Simulation summary

mercury titanium molybdenum oxide (HgTiMoO6) in Cm, No. 8 by r²SCAN+D4 -> calculated band gap 1.80 eV
TlSb(PO4)2 in P-3 by r²SCAN -> volume 14.6 Å³ per atom
Rb2PbGeCl6 in Pc by r²SCAN -> volume 32.1 Å³ per atom
defect chalcopyrite CdGa2Te4 by G0W0 from r²SCAN -> least direct gap by G0W0 from r2SCAN 2.27 eV, excess of the least direct gap over the band gap by G0W0 from r2SCAN 0.00 eV
NaSrHg2 in Amm2 by r²SCAN, for the best-conducting or the mean polarisation -> energy of the lowest plasmon for the best-conducting or the mean polarisation 3.06 eV
thallium indium chloride (TlInCl2) in Pmmn, No. 59 by DD-RSH-CAM with spin-orbit coupling -> calculated excess of the least direct gap over the band gap by DD-RSH-CAM 0.04 eV
Ge2SiO4(BO3) in P1, No. 1, gap: G0W0 by the Bethe-Salpeter equation (on r²SCAN's bands) -> binding energy of the lowest singlet exciton by the Bethe-Salpeter equation 2.299 eV, height of the first bright exciton above the lowest singlet 0.000 meV, separation of the lowest singlet from the first that isn't dark 0.000 meV, total oscillator strength of the first bright exciton 0.41 per nm³, best-polarised oscillator strength of the first bright exciton 1.2 per nm³, height of the lowest singlet exciton above the lowest triplet 1507.4 meV
dysprosium scandium sulfide (Dy2Sc3S6) in C2/c, No. 15 by r²SCAN -> least plasma energy over polarisations 3.79 eV, share of sunlight that a flat surface absorbs 53 %, transmittance of daylight through a film 200 nm thick 8 %, ratio of the second-greatest to the greatest of the three principal plasma energies 0.90